We ran G0W0 from r²SCAN on Ti₂Ag₃NaSe₆ [P1] and found that its G_0W_0 lifetime τ_e at E − E_CBM = 15 eV is 0.46 fs.

We ran G0W0 from r²SCAN on Cd₂HgMgS₄ [I4̄2m] and found that its G_0W_0 lifetime τ_e at E − E_CBM = 15 eV is 0.68 fs.

When Na₄TeO₅ [P1̄] is calculated with G0W0 from r²SCAN, the G_0W_0 lifetime τ_e at E − E_CBM = 15 eV is 4.00 fs.

We ran G0W0 from r²SCAN on InCd₂NaS₄ [I4̄2m] and found that its G_0W_0 lifetime τ_e at E − E_CBM = 15 eV is 0.70 fs.